Simulation summary

Task: estimate the DFT (r2SCAN) result for Hf2TiO6 (#14).
Answer: atomic volume 11 Å³ per atom

Task: estimate the hybrid DFT (HSE06) result for zincblende GaSb.
Answer: net spin moment 0.0 Bohr magnetons per atom

Task: estimate the hybrid DFT (HSE06) result for YCu2InO4 (#164).
Answer: calculated Eg^dir 2.78 eV and calculated band-gap energy (incl. SOC) 1.89 eV

Task: estimate the GW (G₀W₀@r2SCAN) result for Ba2BiAlS5 (Pnma) (start: r²SCAN).
Answer: calculated Eg 3.8 eV